Computed values

amorphous InGaZnO4 of low density (5.53 g/cm³), O atom (bonded to 1 In and 2 Ga; to 1 In, 2 Ga and 1 Zn without the defect; 3.49 Å from the defect) at an O vacancy (charge +2; the missing O was bonded to 2 In and 1 Ga; nearest metals In at 2.5 Å, Ga at 3.0 Å, In at 3.0 Å, Zn at 3.1 Å and In at 3.3 Å) by HSE06 on r2SCAN geometries (remark: such values missed their lab check; a learned potential made the glass) → ¹⁷O C_Q 3.87 MHz